compound & case & method & remark & result \\
\hline
polar orthorhombic (Pca21) ZrO$_2$ with Ga on 6.25% of the cation sites and compensating vacancies on 1.56% of the O sites & (001) film at -3% biaxial strain, one quasi-random Zr30Ga2O63 cell & r2SCAN+rVV10 & - & average Born effective charge of Ga 3.55 e; average Born effective charge of Zr 5.35 e; average Born effective charge of O -2.66 e \\
polar orthorhombic (Pca21) Hf$_{0.5}$Zr$_{0.5}$O$_2$ with Ga on 12.5% of the cation sites and compensating vacancies on 3.12% of the O sites & (111) film at +2% biaxial strain, one quasi-random Hf14Zr14Ga4O62 cell & r2SCAN+rVV10 & the polar phase is strongly distorted & average Born effective charge of Ga 3.41 e; average Born effective charge of Hf 5.15 e; average Born effective charge of Zr 5.24 e; average Born effective charge of O -2.57 e \\